bare monoclinic HfO2(001), etch step *OH + *OH → *O + H2O(g) (H2O forming from OH and a neighbouring OH; once the site has reacted with 2 HBr), 1.06 nm² cell by ωB97M-V//r2SCAN+rVV10 (remark: not checked against measurements; the initial surface may have a lower form; the product is barely a minimum; the surface is metastable, as it has a lower form) => reverse barrier (from the adsorbed products) 0.02 eV